Computed values

At the rVV10 level, triclinic C4H5BrClN3 [P-1] ((001) biaxial strain, ε∥ = +4.5%, ε⊥ = 0) (remark: doubtful) shows a mh* (harmonic average over directions) of 2.676 m_e.
At the DFT-r2SCAN level, tetragonal KBaTeF [P4/nmm] shows an electron effective mass m* of 0.60 m_e.
At the r2SCAN+rVV10 level, PdPt4Ni3 [I4/mmm] shows a formation energy per atom of -0.11 eV per atom.
At the PET-OMat-S (machine-learned potential) level, Hf4TaC5 [I4/m] shows an incompressibility of 247 GPa.
At the DFT-HSE06 level, trigonal BaGeV2O8 [P-3m1] shows a computed band gap of 4.58 eV.
At the r2SCAN+D3(BJ) level, rhombohedral indium telluride In3Te4 [R-3m] (+3% [0001] uniaxial strain, lateral dimensions fixed) shows a density of electronic states g(E) within roughly 0.2 eV on either side of the Fermi level of 0.190 states/eV per atom, a strain energy of 2.757 meV atom⁻¹ and a uniaxial tensile stress (negative in compression) of 0.853 GPa.
At the DFT-r2SCAN level, cubic MnTaMoIr intermetallic [F-43m] (remark: doubtful) shows a second-order elastic constant C12 of 163.6 GPa, a second-order elastic constant C44 of 127.1 GPa, a maximum site-projected spin moment of 3.626 μ_B, an isotropic Poisson ratio (VRH) of 0.286, a polycrystalline longitudinal elastic wave velocity vl of 5.156 km s⁻¹ and a transverse sound velocity vt of the polycrystalline aggregate of 2.822 km s⁻¹.
According to DFT-r2SCAN, Li2CaAg2As2 [R-3m] (+0.75% uniaxial strain along [0001]) has a mean strain normal to the load axis of -0.054 %.
At the DFT-PBEsol level, Mn3Si2Te6 [P-31c] (at 1.5 GPa) (remark: not the ground state) shows a ΔV/V0 of -5.548 %.
At the DFT-HSE06 level, LiCuAlGaSe4 [Aem2] (remark: doubtful: it includes the strain energy of another functional's geometry) shows a ΔE vs. I-4 order of 0.210 meV atom⁻¹.
At the DFT-r2SCAN level, trigonal cobalt platinum germanide Co6PtGe4 [P3m1] (remark: doubtful: it includes the strain energy of another functional's geometry) shows a formation energy per atom of -0.01 eV per atom.
At the vdW-DF2 level, monoclinic CoNi7Si2Ge2 [Pm] (ε_biax = +2% in the (010) plane) shows a computed band gap of 0.00 eV.